DFT results

Compound & System & Functional & Remark & Result \\
\hline
bare amorphous HfO2 & tetrakis(dimethylamido)hafnium adsorbed on a full inhibitor layer of aniline (bound by aniline → C6H6N* + H*; 1.7 per nm²), less one molecule per cell,, 1.19 nm² cell, gas at 10 Pa & transition-state theory on r²SCAN+rVV10 & not checked against measurements; one patch of a glass that a learned potential made; the reference layer relaxed to a lower form; with estimated vibrations & log10 of the equilibrium site occupancy (fraction of sites) by the intact molecule at 250 °C, neglecting reactions 0.0 \\
W(110) + (2×1)-O(3-fold hollow) at θ = 1/2 & MoO2Cl2 adsorbed on a full inhibitor layer of aniline (bound by aniline → C6H6N* + ½ H2; 3.5 per nm²), less one molecule per cell,, in-plane cell area 1.70 nm², pressure of the gas 10 Pa & transition-state theory on rev-vdW-DF2//r²SCAN+rVV10 & not checked against measurements; with estimated vibrations & log10 of the equilibrium site occupancy (fraction of sites) by the intact molecule at 400 °C, neglecting reactions 0.0 \\